Si(100)-(2×1), with one H on each dimer atom, band of the twist of CH2 bonded to C and Si (mixed with the rock of CH3 bonded to C; the lower in wavenumber of 2 such; one mode per cell) at the reacting site after the step Si-H* + Si(nPr)(OMe)3 → Si-Si(nPr)(OMe)2* + MeOH, 1.2 nm² cell; r2SCAN+rVV10 (remark: not checked against measurements; this method's intensities are noisy on Si and Ge, and weak ones by twofold or more; the product may have lower forms); infrared intensity (per cell, field normal to the surface): 5.2 km/mol
SiO2 (amorphous, surface OH: 4.1 nm⁻²), band of the antisymmetric Si-O stretch of O bonded to two Si (one mode per cell) at the reacting site after the step O-H* + SiPh(OMe)3 → O-SiPh(OMe)2* + MeOH, in-plane cell area of 1.5 nm²; DFT (PBEsol) (remark: not checked against measurements; one small patch, and a learned potential made the glass; the product may have lower forms; rough, from few k-points); infrared intensity (per cell, summed over both in-plane directions): 400 km/mol